At the DFT-r2SCAN level, orthorhombic PdPt5NiSn intermetallic (#47) shows a mean distance from Pt to its 12 nearest neighbours of 2.783 Å.